First-principles data

r2SCAN+rVV10 predicts that PdRbSe [C2/m, #12] has a V_zz(Rb) of -2.49 ×10²¹ V/m², a η_Q(Rb) of 0.01, a magnitude of the Rb quadrupole coupling constant of 8.05 MHz, a highest zero-field quadrupole resonance frequency of the Rb nuclei of 4.03 MHz, a V_zz(Se) of -26.3 ×10²¹ V/m² and a η_Q(Se) of 0.15. r2SCAN gives GdLaO3 [Pnma, #62] a V_zz(La) of -17.3 ×10²¹ V/m², a η_Q(La) of 0.61, a magnitude of the La quadrupole coupling constant of 86.0 MHz, a highest zero-field quadrupole resonance frequency of the La nuclei of 17.7 MHz, a V_zz(Gd) of 9.09 ×10²¹ V/m² and a η_Q(Gd) of 0.63. r2SCAN+rVV10 gives C9H18N2O3S [P-1, #2] a V_zz(S) of -0.81 ×10²¹ V/m², a η_Q(S) of 0.70, a magnitude of the S quadrupole coupling constant of 1.35 MHz and a highest zero-field quadrupole resonance frequency of the S nuclei of 0.730 MHz. r2SCAN+U+rVV10 predicts that AgCl8Cu2Pu [P-1, #2] has a V_zz(Ag) of 4.80 ×10²¹ V/m², a η_Q(Ag) of 0.75, a V_zz(Cu) of -7.83 ×10²¹ V/m², a η_Q(Cu) of 0.27, a magnitude of the Cu quadrupole coupling constant of 41.6 MHz and a highest zero-field quadrupole resonance frequency of the Cu nuclei of 21.1 MHz. r2SCAN+U predicts that CCuNa3O7P [P21/m, #11] has a V_zz(P) of -1.40 ×10²¹ V/m² and a η_Q(P) of 0.32. r2SCAN predicts that Fe4Co8Ga3Si [R-3m] has a V_zz(Si) of -0.70 ×10²¹ V/m² and a η_Q(Si) of 0.00. r2SCAN+U predicts that NiFe2Ti3(PO4)6 [P1] has a V_zz(Ni) of -1.05 ×10²¹ V/m², a η_Q(Ni) of 0.85, a magnitude of the Ni quadrupole coupling constant of 4.09 MHz and a highest zero-field quadrupole resonance frequency of the Ni nuclei of 2.28 MHz. r2SCAN predicts that Al4Ge2RuSc2 [I4/mmm, #139] has a V_zz(Sc) of -1.28 ×10²¹ V/m², a η_Q(Sc) of 0.00, a magnitude of the Sc quadrupole coupling constant of 6.81 MHz, a highest zero-field quadrupole resonance frequency of the Sc nuclei of 1.46 MHz, a V_zz(Ru) of 1.18 ×10²¹ V/m² and a η_Q(Ru) of 0.00. r2SCAN+rVV10 predicts that RbMgInBr6 [P-31c] has a V_zz(Rb) of -2.57 ×10²¹ V/m², a η_Q(Rb) of 0.00, a magnitude of the Rb quadrupole coupling constant of 8.30 MHz, a highest zero-field quadrupole resonance frequency of the Rb nuclei of 4.15 MHz, a V_zz(Mg) of -0.008 ×10²¹ V/m² and a η_Q(Mg) of 0.00. r2SCAN gives CsK2O4Re [I-4, #82] a V_zz(Cs) of -2.34 ×10²¹ V/m², a η_Q(Cs) of 0.00, a magnitude of the Cs quadrupole coupling constant of 0.194 MHz, a highest zero-field quadrupole resonance frequency of the Cs nuclei of 0.042 MHz, a V_zz(Re) of 72.1 ×10²¹ V/m² and a η_Q(Re) of 0.00. r2SCAN gives ordered BaGa2.5Al1.5 [P-4m2, #115] a V_zz(Ba) of 3.38 ×10²¹ V/m², a η_Q(Ba) of 0.24, a magnitude of the Ba quadrupole coupling constant of 19.3 MHz and a highest zero-field quadrupole resonance frequency of the Ba nuclei of 9.74 MHz. r2SCAN+U+rVV10 predicts that MnAu2Cl8 [C2/c] has a V_zz(Mn) of 0.32 ×10²¹ V/m², a η_Q(Mn) of 0.65, a magnitude of the Mn quadrupole coupling constant of 2.58 MHz and a highest zero-field quadrupole resonance frequency of the Mn nuclei of 0.723 MHz. r2SCAN predicts that P6Sc5Ti [C2/m, #12] has a V_zz(Ti) of 0.13 ×10²¹ V/m², a η_Q(Ti) of 0.24, a magnitude of the Ti quadrupole coupling constant of 0.793 MHz and a highest zero-field quadrupole resonance frequency of the Ti nuclei of 0.169 MHz. r2SCAN predicts that LaYCo4B4 [P4/mmm] has a V_zz(Co) of 1.62 ×10²¹ V/m², a η_Q(Co) of 0.08, a magnitude of the Co quadrupole coupling constant of 16.5 MHz and a highest zero-field quadrupole resonance frequency of the Co nuclei of 3.53 MHz. r2SCAN gives GeRh5Ti2 [Pbam, #55] a V_zz(Ti) of -1.45 ×10²¹ V/m², a η_Q(Ti) of 0.12, a magnitude of the Ti quadrupole coupling constant of 8.67 MHz, a highest zero-field quadrupole resonance frequency of the Ti nuclei of 1.86 MHz, a V_zz(Ge) of 6.05 ×10²¹ V/m² and a η_Q(Ge) of 0.42. r2SCAN gives NaO12P4Tb [P21/c, #14] a V_zz(Na) of 0.74 ×10²¹ V/m², a η_Q(Na) of 0.78, a magnitude of the Na quadrupole coupling constant of 1.85 MHz and a highest zero-field quadrupole resonance frequency of the Na nuclei of 1.02 MHz.